| Formula | Space group | Method | Remark | Formation energy [eV per atom] |
|---|---|---|---|---|
| Y$_6$Sb$_3$AsSe$_2$ | C2 | revTPSS | doubtful: it includes the strain energy of another functional's geometry | -1.6 |
| KCsS | F$\bar{4}$3m | PET-OMat-S+D3(BJ) (machine-learned potential) | - | -1.1 |